An As atom (bonded to 1 H at 1.50 Å, 1 Al at 2.45 Å, 1 Ga at 2.52 Å and 1 In at 2.65 Å; bonded to the added H; 1.4 Å into the In0.5Ga0.5As from the interface) at a regular As-As bond with added 2 H (charge 0; 1.2 Å into the In0.5Ga0.5As from the interface) in a stack of Al2O3 on As-terminated In0.5Ga0.5As(001) was studied in HSE06 (remark: one small model of the interface; the alloy is an ordered stand-in; atoms move off their sites), where its intrinsic-atomic-orbital (IAO) charge of As (ground state) equals -0.14 e.